{"formula": "Au₂AgPb", "sg": "P-6m2", "case": "P = 0.5 GPa", "xc": "LDA", "cell length a [Å]": 4.257, "density [g/cm^3]": 13.60, "average nearest-neighbour interatomic distance [Å]": 2.744, "mean Pb-site bond distance (CN = 6) [Å]": 2.855}
{"formula": "TaMo₃S₅Se₃", "sg": "P3m1", "case": "biaxially strained by +1% in the (0001) plane", "xc": "r2SCAN+D3(BJ)", "cell length a [Å]": 3.291, "c-axis length [Å]": 24.98, "density [g/cm^3]": 6.138, "average nearest-neighbour interatomic distance [Å]": 2.468, "d_min(S–first shell) [Å]": 2.420, "maximum distance from S to its first-shell neighbors [Å]": 2.463}
{"formula": "MoReS₄", "sg": "P-6m2", "case": "P = 8 GPa", "xc": "PBE+D3(BJ)", "cell length a [Å]": 3.061, "c-axis length [Å]": 11.36, "density [g/cm^3]": 7.392, "average nearest-neighbour interatomic distance [Å]": 2.379, "d_min(Re–first shell) [Å]": 2.384, "maximum distance from Re to its first-shell neighbors [Å]": 2.384}
{"formula": "Fe₂CoPdNi₄", "sg": "C2/m", "case": "[010] axis strained uniaxially by -1.5%", "xc": "PBE", "cell length a [Å]": 7.196, "lattice parameter b [Å]": 7.085, "c-axis length [Å]": 5.139, "density [g/cm^3]": 9.068, "average nearest-neighbour interatomic distance [Å]": 2.525, "d_min(Pd–first shell) [Å]": 2.525}
{"formula": "GaAlN2", "sg": "Pmn21", "xc": "PBEsol", "cell length a [Å]": 3.146, "lattice parameter b [Å]": 5.447, "c-axis length [Å]": 5.093, "density [g/cm^3]": 4.746, "average nearest-neighbour interatomic distance [Å]": 1.902}
{"formula": "CdSnO₂", "sg": "P4mm", "case": "P = 1.5 GPa", "xc": "PBE+D3(BJ)", "remark": "doubtful", "cell length a [Å]": 3.952, "c-axis length [Å]": 4.169, "d_min(Sn–first shell) [Å]": 2.208, "maximum distance from Sn to its first-shell neighbors [Å]": 2.208}
{"formula": "NbMo₃S₈", "sg": "P-6m2", "case": "biaxially strained by -1.5% in the (0001) plane", "xc": "PBE+D3(BJ)", "cell length a [Å]": 3.137, "c-axis length [Å]": 24.09, "density [g/cm^3]": 5.153, "average nearest-neighbour interatomic distance [Å]": 2.405, "d_min(Nb–first shell) [Å]": 2.432, "maximum distance from Nb to its first-shell neighbors [Å]": 2.432}
{"formula": "TiCoSi", "sg": "P-62m", "xc": "PBE", "cell length a [Å]": 6.024, "c-axis length [Å]": 3.711, "density [g/cm^3]": 5.762, "average nearest-neighbour interatomic distance [Å]": 2.414, "d_min(Ti–first shell) [Å]": 2.573, "maximum distance from Ti to its first-shell neighbors [Å]": 3.089}